DFT results

At the r²SCAN+rVV10 level, Sr₃CoC₃P₂N (Pm) shows an electron effective mass m* of 2.28 m₀.
At the DFT-HSE06 level, the (0001) surface of NiGeO3 (R-3) (9.1 Å film) shows a mean distance to the closest neighbouring atom of 1.883 Å, a film thickness t from the outermost nuclear positions of 7.672 Å and a shortest interatomic distance of 1.847 Å.
According to DFT-PBEsol, TaNbN2 (P-62m) has a density of electronic states g(E) within roughly 0.4 eV on either side of the Fermi level of 0.113 states/eV per atom, a VRH shear modulus G of 244.2 GPa, a modulus of elasticity (Hill average) of 594.6 GPa, a C11 of 641.8 GPa, a C12 of 216.8 GPa and a C13 of 153.5 GPa.
According to HSEsol, Ag₂PdCoF₆ (P1̄) has a net magnetic moment μ of 0.30 Bohr magnetons per atom.
At the DFT-HSE06 level, a (112̄0) slab of CaZrO₃ (R3c) (11.3 Å film) shows an electron affinity χ of 1.65 eV.
According to MS-B86bl, gamma-Nb4N3 (I4/mmm) has a density of electronic states g(E) within roughly 0.4 eV on either side of the Fermi level of 0.389 states/eV per atom.
At the DFT-PBEsol level, a (100) slab of Mg₄CuZn (I422) (9.8 Å film) (remark: doubtful) shows a density of electronic states g(E) within roughly 0.2 eV on either side of the Fermi level of 0.500 states/eV per atom.
According to optB88-vdW, a (112̄0) slab of Cu₃Al₄ (R3̄m) (7.0 Å film) has a work function of 4.27 eV.
At the DFT-PBEsol level, Ag_Ga in MnGa₄ (Im3̄m) (1 in 32) shows a unit-cell parameter a of 5.525 Å, an average bond length at the dopant site (2 nearest neighbors) of 2.555 Å and a change in average atomic volume of 0.445 %.
At the DFT-HSE06 level, a neutral F interstitial in Ge8S3SeTe4 (P1) (32-atom cell) shows a calculated maximum gap around the Fermi energy of 0.798 eV and a calculated energy gap between occupied and unoccupied states of 0.000 eV.
At the r²SCAN+D3(BJ)+SOC level, a (010) slab of ZrRhAs (Pnma) (5.9 Å film) shows a calculated energy band gap of 0.00 eV.
At the DFT-PBEsol level, rock-salt VN (Fm3̄m) shows a density of electronic states g(E) within roughly 0.4 eV on either side of the Fermi level of 0.799 states/eV per atom.
At the TASK level, Pt₈Sn (I4/mmm) shows a density of electronic states g(E) within roughly 0.2 eV on either side of the Fermi level of 0.905 states/eV per atom.
At the PET-OMat-S (machine-learned potential) level, Ca₂MgAsSb (Cmc2₁) shows a lowest Γ-point phonon frequency excluding acoustic modes (imaginary reported as negative) of 62.26 cm-1.
At the DFT-PBEsol level, neutral Va_Au in Li₇AuN₂ (Cmmm) (40-atom cell) (remark: doubtful) shows a net μ_spin per cell of 0.481 μB and a maximum site-projected spin moment of 0.014 μB.
At the DFT (LDA) level, MgZnC2N4 (P2/m) shows a calculated energy band gap of 1.82 eV.